First-principles data

crystal  case  theory  remark  vibrational frequency in the harmonic approximation [cm-1]
amorphous SiO2 surface with 4.1 OH groups per nm²  gain peak (mostly the Si-O stretch of O bonded to Hf and Si; the higher in wavenumber of 2 such) in the infrared difference spectrum (after less before, reacting groups only, field normal to the surface, 20 cm-1 line width) of the step (O)2HfCl2* + H2O → (O)2HfCl(OH)* + HCl (earlier: HfCl4 binds at O-H and loses Cl as HCl, then the grafted group loses Cl as HCl to another O-H), 1.5 nm² cell  r2SCAN+rVV10  such values missed their lab check in r2SCAN+rVV10; one small patch, and a learned potential made the glass; the product may have lower forms  1134